WC+SOC gives Ru2B3 (P63/mmc) a density of states within about 0.4 eV of the Fermi energy of 0.211 states/eV per atom. r2SCAN+SOC gives Cd substituting for Au (Cd_{Au}) (next to 8 Au, 3 In and 1 Pd) in PdAu3In2 (C2/m, No. 12) (1 out of 18) a density of states within about 0.4 eV of the Fermi energy of 0.304 states/eV per atom. LDA gives Pb substituting for Mg (Pb_{Mg}) in Ca2MgCu2 (P-3m1, No. 164) (1 out of 6) a density of states within about 0.4 eV of the Fermi energy of 0.657 states/eV per atom. PBEsol predicts that Y substituting for Ba (Y_{Ba}) (9-fold site) in Ba5Al5P (P-6m2, No. 187) (1 out of 15) has a density of states within about 0.4 eV of the Fermi energy of 0.472 states/eV per atom. r2SCAN+D3(BJ)-ATM gives WMo2ReSe8 (Pm, No. 6) a density of states within about 0.4 eV of the Fermi energy of 0.451 states/eV per atom. r2SCAN predicts that Ti substituting for Zr (Ti_{Zr}) (site 4 of 4) in Zr4VCN4 (Cm, No. 8) (1 out of 12) has a density of states within about 0.4 eV of the Fermi energy of 0.395 states/eV per atom. TM gives Hg substituting for Al in WAl12 (Im-3) (1 in 24) a density of states within about 0.4 eV of the Fermi energy of 0.385 states/eV per atom. PBEsol predicts that a neutral Al self-interstitial (Al_{i}) in LaCu4Al8 (Immm, No. 71) (supercell size: 26 atoms) has a density of states within about 0.4 eV of the Fermi energy of 0.360 states/eV per atom. PBEsol predicts that Cr substituting for Nb (Cr_{Nb}) (site 1 of 2) in NbRh (Pmma, No. 51) (1 out of 12) has a density of states within about 0.4 eV of the Fermi energy of 0.875 states/eV per atom, a DOS spin polarization near EF of -1.75 %, a total spin magnetic moment of the cell of 1.107 μ_B and a maximum local spin moment of 1.506 μ_B. PBEsol predicts that Na substituting for Ti (Na_{Ti}) in CaTi2O4 (Cmcm, No. 63) (25% Na doping) has a density of states within about 0.4 eV of the Fermi energy of 0.081 states/eV per atom. r2SCAN predicts that a neutral missing Sc atom (V_{Sc}) (site 1 of 3) in Sc5Sb4Bi (Immm, No. 71) (supercell size: 30 atoms) has a density of states within about 0.4 eV of the Fermi energy of 0.308 states/eV per atom. PBEsol gives neutral antisite Ru on the Si sublattice (Ru_{Si}) (11-fold site) in Ru2Ni5Ge2Si2 (P3m1, No. 156) (supercell size: 33 atoms) a density of states within about 0.4 eV of the Fermi energy of 0.696 states/eV per atom. vdW-DF3-opt2 gives Ti3AlC (Pm-3m, No. 221) a density of states within about 0.4 eV of the Fermi energy of 0.687 states/eV per atom. rVV10 gives HfMo2Ti2S5Se5 (Cm) a density of states within about 0.4 eV of the Fermi energy of 0.566 states/eV per atom, a DOS spin polarization near EF of 7.22 % and a maximum local spin moment of 0.564 μ_B. optB88-vdW gives Ti8TaW27 (P3m1, No. 156) a density of states within about 0.4 eV of the Fermi energy of 0.746 states/eV per atom. r2SCAN+rVV10 predicts that a neutral Sr self-interstitial (Sr_{i}) in Sr2IrNi (R3m, No. 160) (supercell size: 28 atoms) has a density of states within about 0.4 eV of the Fermi energy of 1.014 states/eV per atom. LDA gives a neutral missing Pt atom (V_{Pt}) (13-fold site) in Pt2PdGe (Fmmm, No. 69) (supercell size: 32 atoms) a density of states within about 0.4 eV of the Fermi energy of 0.400 states/eV per atom. HSE06 predicts that Nb5C4N (R-3m, No. 166) has a density of states within about 0.4 eV of the Fermi energy of 0.317 states/eV per atom. PBEsol gives TiTaNb2C3 (R3m) a density of states within about 0.4 eV of the Fermi energy of 0.460 states/eV per atom. PBEsol gives Pb substituting for Sb (Pb_{Sb}) in Hf3Zr3AuSb2 (P31m, No. 157) (1 out of 6) a density of states within about 0.4 eV of the Fermi energy of 0.659 states/eV per atom. HSEsol gives IrIn3(100) (Pnma, No. 62) (thickness t = 11.2 Å) a density of states within about 0.4 eV of the Fermi energy of 0.380 states/eV per atom. r2SCAN gives In3Sn4 (I4/mmm, No. 139) a density of states within about 0.4 eV of the Fermi energy of 0.473 states/eV per atom. r2SCAN predicts that neutral interstitial Ar (Ar_{i}) in Ba2Sr2Pd (P4/mmm, No. 123) (supercell size: 30 atoms) has a density of states within about 0.4 eV of the Fermi energy of 0.816 states/eV per atom. AM05 predicts that neutral interstitial O (O_{i}) in Ru6IrAg (P4/mmm, No. 123) (supercell size: 32 atoms) has a density of states within about 0.4 eV of the Fermi energy of 1.108 states/eV per atom. r2SCAN gives Cs substituting for Ba in Ba2SrAu (P4/mmm) (1 in 16) a density of states within about 0.4 eV of the Fermi energy of 1.003 states/eV per atom. SOGGA gives neutral antisite Zr on the Zn sublattice (Zr_{Zn}) (site 1 of 2) in HfZr12Zn3 (P4/mmm, No. 123) (supercell size: 32 atoms) a density of states within about 0.4 eV of the Fermi energy of 1.169 states/eV per atom. r2SCAN predicts that La substituting for Sr (La_{Sr}) (11-fold site) in Sr3Sn4Sb (I4/mcm, No. 140) (1 out of 12) has a density of states within about 0.4 eV of the Fermi energy of 0.423 states/eV per atom. vdW-DF3-opt1 gives Zn substituting for Rh (Zn_{Rh}) in TiRh3 (Pm-3m, No. 221) (1 out of 24) a density of states within about 0.4 eV of the Fermi energy of 0.870 states/eV per atom. rVV10 gives dizirconium silicide (Zr2Si) (I4/mcm, No. 140) a density of states within about 0.4 eV of the Fermi energy of 0.607 states/eV per atom. HSE06 gives Zr substituting for Hf (Zr_{Hf}) in HfMoN (P4/nmm, No. 129) (12.5% Zr doping) a density of states within about 0.4 eV of the Fermi energy of 0.297 states/eV per atom. r2SCAN predicts that a neutral Si-on-Pt antisite in Zr2PtNi3Si4 (P-4m2) (40-atom cell) has a density of states within about 0.4 eV of the Fermi energy of 0.387 states/eV per atom. optB88-vdW gives neutral antisite Zn on the Te sublattice (Zn_{Te}) in Y6ZnTe2 (P-62m, No. 189) (supercell size: 27 atoms) a density of states within about 0.4 eV of the Fermi energy of 1.326 states/eV per atom.